{"formula": "Al2BaSe4", "sg": "Cccm", "case": "(011) surface plane", "xc": "r2SCAN+rVV10", "IP [eV]": 6.2}
{"formula": "SnCaTeO6", "sg": "P312", "case": "(0001) surface plane", "xc": "DFT-r2SCAN", "IP [eV]": 5.6}
{"formula": "PbSc2Se4", "sg": "Pnma", "case": "(100) surface", "xc": "DFT-r2SCAN", "IP [eV]": 5.3}
{"formula": "α-NaFeO2-type HfSrN2", "case": "(10-14) surface plane", "xc": "DFT-r2SCAN", "IP [eV]": 2.9}